Simulation summary

TlMnSbCl6 (P312) was studied in r2SCAN+U+rVV10, where its mean Bader charge (Tl) equals 0.79 e, its mean Bader charge (Mn) equals 1.46 e, its mean Bader charge (Sb) equals 1.71 e and its mean Bader charge (Cl) equals -0.66 e.